* BaAcSiO3N (space group Pnma, #62): SCAN net spin moment 0.00 Bohr magnetons per atom
* Hg2ZnBr2Cl2 (space group C2): r²SCAN+rVV10 volume 27.3 Å³/atom
* Li2MgCl4 (space group Imma, #74): r²SCAN+rVV10 formation enthalpy -2.17 eV per atom
* titanium(IV) carbonate (space group R-3, #148): DFT (r2SCAN) volume 11.7 Å³/atom
* Ti9O2N4 (space group P-3c1), (11-20) surface: DFT (r2SCAN) surface energy per unit area 2.60 J/m2
* Zn4Ga3Al5O16 (space group R32, #155), gold at an interstitial site: the study of a defect (r²SCAN, against HSE06's band edges) mid-gap defect formation energy in the most favourable chemical-potential limit 6.10 eV, formation energy of interstitial Au at mid-gap, referenced to elemental Au 6.10 eV
* Li5MgNbP4 (space group Pmmn, #59): hybrid DFT (HSE06) calculated minimum vertical gap between the valence and conduction bands 1.73 eV
* zinc tantalate (space group P4_2/mnm, #136), (100) slab: DFT (r2SCAN) surface energy per unit area 1.10 J/m2
* CuSc7O12 (space group R3, #146), neutral oxygen vacancy defect, O-rich: DFT (r2SCAN) defect formation enthalpy ΔHf 2.05 eV
* Sn8W8O33 (space group P1): r²SCAN+U formation enthalpy -1.95 eV per atom
* Ru3IrTe8 (space group R-3), interstitial H: DFT (r2SCAN) interstitial hydrogen binding energy -1.02 eV, volume change on inserting one H atom 3.8 Å^3, ΔM_tot of the cell on adding one H atom 0.00 μB
* Sc5Ta3N10 (space group C2/m, #12): DFT (r2SCAN) calculated minimum vertical gap between the valence and conduction bands 0.76 eV
* Ga3Zr8Si5Te8 (space group P-4m2, #115): DFT (r2SCAN) surface energy of the most stable facet and termination 0.07 J/m2, WF of the most easily formed facet in its most stable termination 4.89 eV
* W4CoNiB4 (space group Pmmm, #47): DFT (r2SCAN) formation enthalpy -0.44 eV per atom
* Pb2NiF6 (space group P-3m1, #164): r²SCAN+U+rVV10 largest atomic magnetic moment 1.73 μB, magnetization 0.00 T, magnetic energy difference ΔE = E_other − EFM (lowest-energy other order) -1 meV per magnetic atom
* wurtzite silver(I) bromide (space group P6_3mc, #186): hybrid DFT (HSE06) calculated band gap Eg 2.42 eV; vs lab value: AgBr (NaCl structure, Fm-3m): band gap 2.68 eV (indirect, at low temperature)
* LiGaAlSbO6 (space group Pna2_1, #33): r²SCAN+rVV10 incompressibility 147 GPa
* Ti2GeN4 (space group Fd-3m): DFT (r2SCAN) net spin moment 0.00 Bohr magnetons per atom
* La4NiRu2Si (space group Pm), (001) surface: DFT (r2SCAN) (remark: on the second side of (001), C next to La, H to La and Ru) CH4 dissociation barrier starting from the gas-phase molecule at the r2SCAN level 0.58 eV, dissociation barrier of adsorbed CH4 (r2SCAN) 0.70 eV, transition-state (TS) energy for CH4 splitting at the r2SCAN level 0.58 eV
* Gd2Th2UO10 (space group C2/m, #12): DFT (r2SCAN) volume 13.6 Å³/atom
* CsRbBa3IrTa3O13 (space group Amm2, #38): r²SCAN+rVV10 calculated band gap Eg 0.65 eV
* Zr4BN (space group Imma), (110) surface: DFT (r2SCAN) workfunction 3.60 eV
* Mn3FeOs4 (space group Im-3m, #229): DFT (r2SCAN) largest atomic magnetic moment 3.31 μB, magnetization 1.40 T, modulus of the electron spin polarization P(EF) 73 %, magnetic energy difference ΔE = E_other − EFM (lowest-energy other order) 41 meV per magnetic atom
* Cs8(NO2)(N3)7 (space group Pc, #7): DFT (r2SCAN) incompressibility 18 GPa